{"formula": "BaLa2Mn6Si6 (barium lanthanum manganese silicide)", "sg": "I4/mmm", "xc": "r2SCAN meta-GGA", "largest local spin moment inside an integration sphere [μ_B]": 3.56, "E(best non-AM order) − E(best AM order) [meV per magnetic atom]": -17}
{"formula": "SrNi2(AsO4)2·2H2O", "sg": "C2/m", "xc": "r2SCAN+U", "largest local spin moment inside an integration sphere [μ_B]": 1.72, "E(best non-AM order) − E(best AM order) [meV per magnetic atom]": -3.5}
{"formula": "CaTi4Se8 (calcium titanium selenide)", "sg": "R-3m", "xc": "r2SCAN meta-GGA", "largest local spin moment inside an integration sphere [μ_B]": 0.57}
{"formula": "KGdZnS3", "sg": "Cmcm", "xc": "r2SCAN+rVV10", "largest local spin moment inside an integration sphere [μ_B]": 6.96, "E(best non-AM order) − E(best AM order) [meV per magnetic atom]": -1.5}